TlRb₂CsCl₄ in P2/m / PBEsol / electron band mass: 0.66 m_0
MoLuO₄I in C2/m / r2SCAN / electron band mass: 1.30 m_0
VCu₂LiS₄ in P-42m / PBEsol (remark: doubtful) / electron band mass: 2.77 m_0
AlGa₄Sb₅ in I-4 / mBJ / electron band mass: 0.06 m_0
AlGaB₂N₄ in Pm / LDA / electron band mass: 0.79 m_0
Hg₂CdMgTe₄ in P-42m / LDA / electron band mass: 0.04 m_0
In₄HgAs₄S in R3m / TASK / electron band mass: 0.04 m_0
In3ScO6 in R-3 / r2SCAN+D3(BJ) / electron band mass: 0.28 m_0
AgSbF₆ in R-3 / TASK / electron band mass: 0.89 m_0
CdCu₂SiS₂Te₂ in Fmm2 / LDA (remark: doubtful: the gap is so narrow that the bands may be inverted) / electron band mass: 0.14 m_0
IrLiO₂ in R-3m / BEEF-vdW / electron band mass: 1.09 m_0
InGa2BPN3 in Cm / MGGAC / electron band mass: 0.21 m_0